Calculated properties

Bi substituting for Sb in CdSbP (C2) (1 in 8) was studied in LDA (remark: doubtful: it includes the strain energy of another functional's geometry), where its energy of substitution equals 0.19 eV.
Within r²SCAN, a neutral missing vanadium atom in VMoC (P3m1, trigonal) (27 atoms per supercell) is found to have an average outward displacement of the defect's nearest neighbors of 0.036 Å and a maximum atomic displacement in the host lattice of 0.066 Å.
Within HSE06, the (10-10) facet of ThIrAl (P-62m, hexagonal) (6.2 Å thick film) (remark: doubtful: it includes the strain energy of another functional's geometry) is found to have a surface energy σ of 1.58 J m-2.
Within r2SCAN+D3(BJ)-ATM, Ti2BrI5 (Amm2, orthorhombic) is found to have a highest spin magnetic moment among all atomic sites of 0.924 Bohr magnetons.